| Crystal | Symmetry | Case | Theory | Calculated band gap [eV] |
|---|---|---|---|---|
| Cu2MgSc | P4/mmm, #123 | - | HSE06 hybrid DFT | 0.00 |
| Al3AsNP | P3m1, #156 | -1% uniaxial strain along [1-100] | CAM-B3LYP | 2.86 |
| Br3LiSn | P2_1/m, #11 | +3.38% shear strain between [100] and [010] | HSE06 hybrid DFT | 3.29 |
| CsHgLiSe2 | I-4m2, #119 | - | mTASK | 2.12 |
| Hf4SSe4Te3 | P3m1, #156 | - | HSE03 | 0.34 |
| AgMo3 | Pm-3n, #223 | - | LDA (VWN) | 0.00 |
| CdO3Zn2 | P6_3mc, #186 | - | HSE06 hybrid DFT | 1.65 |
| NbCuNi6 | Cmmm | -2% biaxial strain in the (001) plane | HSE12 | 0.00 |